Calculated properties

compound  symmetry  case  theory  result  observed
(110) chalcopyrite CuGaSe₂ surface  -  slab: large  the study of adsorption in HSE06+D4 (starting from r2SCAN+rVV10's structures)  adsorption energy of CO by HSE06+D4 -0.66 eV  -
AgCuCdSiTe₄  No. 82  -  HSE06+D3  volume 28.3 Å³/atom  -
LiMn₆Ge₆  No. 191  -  DFT (r2SCAN)  formation energy -0.16 eV/atom  -
Ni9O14  P-1  -  r2SCAN+U  bulk modulus 135 GPa  -
LiBaAl₃N₄  No. 84  -  G0W0@r2SCAN, before the exciton  calculated band gap by G0W0, before the exciton 4.03 eV  -
MgSnI₄  No. 10  -  DFT (r2SCAN)  electronic permittivity by r2SCAN 4.79  -
Al₄Ge₃O₁₂  No. 15  -  hybrid DFT (HSE06)  calculated band gap 5.48 eV  -
(123̄2) Hf₂W₃Re surface  No. 166  -  DFT (r2SCAN)  surface energy 3.42 J/m2  -
ScTi₃Ru₆Si₂  No. 71  -  DFT (r2SCAN)  bulk modulus 233 GPa  -
BaBiO₃  No. 146  -  DFT (r2SCAN)  bulk modulus 85 GPa  BaBiO3 (C2/m): bulk modulus 157 GPa (high-pressure X-ray diffraction)
Cr₂B₉P₁₃  No. 156  -  DFT (r2SCAN)  density 3.38 g/cm³; energy above competing phases 43 meV/atom; cohesive energy 4.87 eV/atom; states at Fermi level 0.05 per eV per atom  -
CsTi₃O₅  No. 63  -  DFT (r2SCAN)  magnetic moment 0.00 μB/atom  -